{"formula": "Ac2MgSiO6", "sg": "Fm-3m, No. 225", "xc": "DFT (r2SCAN)", "magnetization M [μB per atom]": 0.00}
{"formula": "SrRu2Sb2", "sg": "I4/mmm, No. 139", "xc": "DFT (r2SCAN)", "crystallographic density D_x [g/cm^3]": 7.80, "decomposition energy (negative if stable) [meV/atom]": 48, "cohesive energy per atom [eV per atom]": 4.40, "DOS(E_F) [per eV per atom]": 0.31}
{"formula": "Gd16Bi2O27", "sg": "C2/m, No. 12", "xc": "DFT (r2SCAN)", "remark": "the magnetic order is undecided", "largest atom-resolved magnetic moment [μB]": 6.86, "spontaneous magnetization [T]": 0.25, "energy change from FM to the most stable non-FM ordering [meV per magnetic atom]": -4}
{"formula": "cinnabar HgTe", "case": "(10-10) surface plane", "xc": "band alignment (HSE06, as a correction to r²SCAN+rVV10)", "HSE06 min(CBO, VBO) vs. InP [eV]": -0.44, "HSE06 hole injection barrier from InP at the lowest-energy surface [eV]": -0.44, "HSE06 CBO vs. InP at the lowest-energy facet [eV]": -0.09}
{"formula": "ZrNbFe3Rh", "sg": "R3m", "xc": "DFT (r2SCAN)", "K_0 [GPa]": 170}
{"formula": "CuHgZnBeAlTe5", "sg": "C2, No. 5", "xc": "a fit to the RPA's screening (on r²SCAN's bands)", "screening parameter [Å⁻¹]": 1.17}
{"formula": "Er3Ru2Ge3", "sg": "Cmcm, No. 63", "xc": "DFT (r2SCAN)", "remark": "4f moments left out", "magnetization M [μB per atom]": 0.00}
{"formula": "Co15AuGa16", "sg": "Fm-3m, No. 225", "xc": "DFT (r2SCAN)", "crystallographic density D_x [g/cm^3]": 9.49, "decomposition energy (negative if stable) [meV/atom]": 31, "cohesive energy per atom [eV per atom]": 3.90, "DOS(E_F) [per eV per atom]": 0.23}
{"formula": "Ni2In3", "sg": "P-3m1, No. 164", "case": "(01-11) surface plane, non-spin-polarized", "xc": "DFT (r2SCAN)", "workfunction [eV]": 4.22}
{"formula": "Hf2Zr2TiC3N2", "sg": "C2/m, No. 12", "xc": "DFT-PBEsol", "average volume per atom [Å^3/atom]": 11.7}
{"formula": "Cu2HgO4", "sg": "I4_1/a, No. 88", "xc": "DFT (r2SCAN)", "calculated band gap [eV]": 0.46}
{"formula": "Cd6Zn(SH)S6Cl", "sg": "Pmn21", "case": "(010) surface", "xc": "HSE06, as a correction to r²SCAN+rVV10", "remark": "about 1.0 eV less on a face of like energy", "IP_HSE06 [eV]": 7.60, "E_vac − E_C (HSE06) [eV]": 5.16}
{"formula": "Zr3Ge", "sg": "P4_2/n, No. 86", "xc": "DFT (r2SCAN)", "average volume per atom [Å^3/atom]": 21.1}
{"formula": "Ba2NiIrO6", "sg": "I4/mmm, No. 139", "xc": "r²SCAN+U", "shear modulus μ [GPa]": 74, "tensile modulus [GPa]": 187}
{"formula": "Nb9As4S8", "sg": "P-62m, No. 189", "xc": "B3LYP", "average volume per atom [Å^3/atom]": 18.5}
{"formula": "BaAc2Al2TiO9", "sg": "P6_3/mmc, No. 194", "xc": "hybrid DFT (HSE06)", "calculated smallest direct band-gap energy E_g,dir [eV]": 4.28, "calculated E_g (with SOC) [eV]": 4.25}